1. α-cristobalite SiO2(101) with 4.9 single silanols per nm², N atom (in C11H24N3Zr; bonded to 2 C and Zr; accepting an H bond from O; one of 2 alike) of reacted ZrCp(NMe2)3 (turned into C11H24N3Zr (with H from the slab, on O)), coverage 0.61 per nm²: PBEsol ΔSCF on r2SCAN+rVV10 geometries (remark: its lab check passed, but had no case like this; other products may be lower) N 1s XPS binding energy referred to the vacuum level of the surface before adsorption and calibrated to a single measured peak 403.23 eV
2. Ir(111) with one fcc-bound O atom per four top-layer Ir atoms (2×2 periodicity), N atom (bonded to 3 H, and to Ir of the surface) of intact adsorbed NH3, adsorbed at a surface density of 0.98 × 10¹⁴ per cm²: RPBE ΔSCF on r2SCAN+rVV10 geometries E_B(N 1s) (E_F = 0, calibrated to one experimental line) 400.26 eV